Crystal  Space group  Case  Method  Remark  Result
Cl6CrMgRb  #149  spins alternating (10-11) planes  HSE06 hybrid DFT  -  net magnetic moment μ 0.00 μB/atom
BPbZr2  #166  -  HSE06 hybrid DFT  doubtful: it includes the strain energy of another functional's geometry  formation energy -0.61 eV/atom
ordered Sn0.5Ge2.5N4  #216  on the lattice of SnSi5N8  GLLB-SC  -  theoretical Eg^dir 4.971 eV
In3Al2BSb6  P3m1  -  MACE-MPA-0 (machine-learned potential)  -  lowest Γ-point phonon frequency excluding acoustic modes (imaginary reported as negative) 23.71 cm-1
Ga5PtZr3  #189  -  AM05  doubtful: it includes the strain energy of another functional's geometry  formation energy -0.72 eV/atom
HfSeBr2  R3m  -  vdW-DF2  without LO-TO splitting  highest Γ-point phonon frequency 291 cm-1
Mg6PtRh2  #164  -  DFT (PBEsol)  without LO-TO splitting  highest Γ-point phonon frequency 337 cm-1
Ti2Co3Al  Cmmm  -  r2SCAN meta-GGA  -  formation energy -0.52 eV/atom
CoSi3Zr2  #194  -  SevenNet-0 (machine-learned potential)  -  average volume per atom 14.5 Å³/atom
S9Sb2Si3  #176  +2% biaxial strain in the (0001) plane, other dimensions held  PET-MAD-S 1.6+D3(BJ) (machine-learned potential)  -  ΔE vs. the undeformed cell 4.141 meV per atom; avg. in-plane stress (+ = tension) 1.233 GPa
ordered Cd0.4Hg0.2Zn0.4Te  #160  -  DFT (PBEsol)  -  formation energy -0.32 eV/atom
FePt2Zn  P4/mmm  +1.2% biaxial strain in the (001) plane  DFT (PBEsol)  -  out-of-plane strain normal to (001) -1.468 %
AuZn5  P-62m  -  DFT (PBEsol)  -  average volume per atom 14.3 Å³/atom
NbY5Zn6  #71  -  DFT (PBEsol)  -  formation energy -0.24 eV/atom
Br2ClTl3  #164  -  DFT-LDA  -  lowest Γ-point phonon frequency excluding acoustic modes (imaginary reported as negative) 37.45 cm-1
Ge2IrPtSi2  #166  +2.4% biaxial strain in the (0001) plane, other dimensions held  r2SCAN meta-GGA  -  ⟨dNN⟩ 2.551 Å; shortest bond length from Ge to its first coordination sphere 2.567 Å; largest Ge–ligand distance in the first coordination shell 2.578 Å